Simulation summary

Formula, Space group, System, Theory, Calculated smallest direct gap [eV]
BaLiP, "P-6m2, hexagonal", -, PW91, 0.737
ordered Sc0.5Al0.5N, "P4/mmm, tetragonal", 6 GPa, PBE, 0.673
Ga2Cd3SiO8, "Cm, monoclinic", -, LDA, 0.792
AlIn3P2As2, "Cm, monoclinic", "+2% biaxial strain in (001), no Poisson relaxation", HSE06@PBE, 1.032